crystal  symmetry  method  remark  mixing energy relative to CsRbTe and CsKTe in the F-43m structure [meV per atom]
Cs₄K₃RbTe₄  P-43m  B3PW91  doubtful: it includes the strain energy of another functional's geometry  0.402